DFT results

With r²SCAN, we obtain for AlBN2 [Amm2, #38] (remark: doubtful) a hole mass (harmonic mean over directions) of 1.143 m_e. Calculations on ordered Hg0.5Zn0.5S [P3m1, #156] (at p = 2 GPa) with GGA-PBEsol yield a hole mass (harmonic mean over directions) of 0.190 m_e. With GGA-PBEsol, we obtain for Ca2NF [P-3m1] (remark: doubtful) a hole mass (harmonic mean over directions) of 5.396 m_e. Calculations on spinel Sn3N4 [Fd-3m, #227] with GGA-PBEsol (remark: doubtful) yield a hole mass (harmonic mean over directions) of 0.817 m_e. With GGA-PBEsol, we obtain for YSc2B3N6 [C2, #5] (remark: doubtful) a hole mass (harmonic mean over directions) of 2.027 m_e. Calculations on Cu2AlGaO4 [P-3m1] (-0.8% biaxial strain in the (10-10) plane) with GGA-PBE (remark: doubtful) yield a hole mass (harmonic mean over directions) of 6.475 m_e. With PW91, we obtain for an atomically thin sheet of ordered WSe1.5S0.5 (biaxial strain ε∥ = +1%) a hole mass (harmonic mean over directions) of 0.424 m_e. With GGA-PBE, we obtain for InGa3Al2N6 [P3m1, #156] (biaxially strained by +2.4% in the (0001) plane) a hole mass (harmonic mean over directions) of 0.616 m_e, an energy relative to the unstrained cell of 14.68 meV/atom and a mean in-plane stress, positive in tension of 7.885 GPa. With MS2, we obtain for BVO4 [I-4, #82] (at p = 4 GPa) (remark: doubtful) a hole mass (harmonic mean over directions) of 3.010 m_e. With r²SCAN, we obtain for Ge2SiN4 [Pm, #6] (remark: doubtful) a hole mass (harmonic mean over directions) of 6.239 m_e. Calculations on ordered AlIn0.5Ga0.5O3 [P-6m2, #187] with rSCAN (remark: doubtful) yield a hole mass (harmonic mean over directions) of 1.826 m_e. Calculations on Ca2BiNbO6 [I4/m, #87] (constrained to the Sr2BiNbO6 lattice) with GGA-PBEsol yield a hole mass (harmonic mean over directions) of 0.466 m_e. Calculations on ordered Ba0.5Ca0.5TiO3 [Amm2, #38] (biaxially strained by -1.5% in the (001) plane) with GGA-PBE yield a hole mass (harmonic mean over directions) of 1.319 m_e, an energy relative to the unstrained cell of 6.362 meV/atom and a mean in-plane stress, positive in tension of -5.174 GPa. With GGA-PBE, we obtain for GeSi5C6 [P31m, #157] a hole mass (harmonic mean over directions) of 0.659 m_e. With PBE+D3(BJ), we obtain for Ca4PSbO [I4mm, #107] (biaxially strained by +0.8% in the (001) plane) a hole mass (harmonic mean over directions) of 0.324 m_e, an energy relative to the unstrained cell of 1.226 meV/atom and a mean in-plane stress, positive in tension of 1.034 GPa. With GGA-PBE, we obtain for ZnSnO2 [Imma, #74] (remark: doubtful) a hole mass (harmonic mean over directions) of 1.371 m_e. Calculations on Ca2PbZrO6 [Fm-3m, #225] with GGA-PBE yield a hole mass (harmonic mean over directions) of 1.349 m_e. Calculations on Hg2SO4 [P2/c] (-2% biaxial strain in the (001) plane) with vdW-DF2 yield a hole mass (harmonic mean over directions) of 0.464 m_e, an energy relative to the unstrained cell of 2.471 meV/atom and a mean in-plane stress, positive in tension of -1.004 GPa. With GGA-PBE, we obtain for SnSi2O6 [C2, #5] a hole mass (harmonic mean over directions) of 2.865 m_e. With rVV10, we obtain for SnHfS4 [P3m1, #156] (constrained to the SnPtS4 lattice) a hole mass (harmonic mean over directions) of 0.510 m_e. With r²SCAN+rVV10, we obtain for Cs5Sr2Bi3 [I4/mmm, #139] (remark: doubtful: the gap is so narrow that the bands may be inverted) a hole mass (harmonic mean over directions) of 0.532 m_e. With GGA-PBE, we obtain for Li3Te4VO12 [P1] a hole mass (harmonic mean over directions) of 2.181 m_e. With GLLB-SC, we obtain for an atomically thin sheet of WSSe (uniaxial Δa/a0 = +1%, with a the shortest lattice vector) a hole mass (harmonic mean over directions) of 0.399 m_e. With GFN1-xTB (tight binding), we obtain for HfSi3C4 [P3m1, #156] (at p = 15 GPa) (remark: doubtful) a hole mass (harmonic mean over directions) of 3.603 m_e.